At the GGA-PBEsol level, the (11-20) face of rhombohedral CdK2Cs2P2 [R-3m] (film thickness 11.5 Å) shows a surface energy per unit area of 0.25 J/m2. According to PBEsol+U, iron-site cobalt (Co(Fe)) in tetragonal FeKO2 [I-42d] (substituted fraction x = 1/8) has a net spin magnetisation per cell of 1.001 Bohr magnetons and a largest atomic spin magnetic moment of 4.058 Bohr magnetons. At the HSE level, the (11-20) surface of MgGa [P-6m2] (6.3 Å film) shows a theoretical energy gap of 0.00 eV. According to HISS+SOC, the (0 0 1) face of monoclinic NbBa2Li3N4 [C2/c] (film thickness 9.6 Å) has an EA of 1.04 eV. At the r2SCAN+rVV10 level, tin-site tantalum (Ta(Sn)) (3-fold site) in monoclinic Sn3O4 [P21/c] (substituted fraction x = 1/12) shows a ΔE_sub of 1.00 eV. At the r2SCAN+D3(BJ) level, monoclinic SnKFI2 [P21/m] shows an E_form of -1.75 eV per atom. According to HSE, the (001) surface of Ag4SiO4 [P42/n] (4.6 Å film) has an ionization potential of 6.58 eV. According to GGA-PBEsol, Zr2Nb3TaGe4 [Pm] has an atomic volume of 17.1 Å³/atom. At the HSE level, the (1 0 1) face of tetragonal SnAu2Lu2 [P42/mnm] (film thickness 10.5 Å) shows an E_vac − E_F of 3.78 eV. According to r²SCAN, monoclinic MgAsTe2Br [C2/m] has an atomic volume of 30.6 Å³/atom. At the r2SCAN+rVV10+SOC level, the (10-10) face of GaTi2C MAX phase [P63/mmc] (film thickness 13.2 Å) shows a D(E) averaged from about 0.2 eV below to about 0.2 eV above E_F of 0.496 states/eV per atom. According to BLYP+U, tin-site aluminum (Al(Sn)) in monoclinic SnZnGe2O7 [C2] (substituted fraction x = 1/4) has a net spin magnetisation per cell of 0.999 Bohr magnetons and a largest atomic spin magnetic moment of 0.100 Bohr magnetons. According to EAM (force field), trigonal Al3AgTi2 [P3m1] has an incompressibility of 81 GPa. At the AM05 level, the (010) surface of Mg2AgInS4 [Cm] (6.1 Å film) (remark: doubtful: it includes the strain energy of another functional's geometry) shows a surface energy per unit area of 0.49 J/m2. At the LDA level, the (0 1 0) face of orthorhombic GaZn3Cu [Cmcm] (film thickness 23.0 Å) (remark: doubtful: it includes the strain energy of another functional's geometry) shows a surface energy per unit area of 1.59 J/m2. According to PET-OMAD-S (machine-learned potential), Ba3SnN [P63/mmc] has a second-order elastic constant C44 of 1.10 GPa, a Voigt-Reuss-Hill Poisson ratio ν_VRH of 0.362, a longitudinal acoustic velocity (polycrystalline average) of 2.326 km s⁻¹, a v_t (polycrystal) of 1.083 km s⁻¹ and a Debye temperature Θ_D from the average sound velocity of 112.7 K.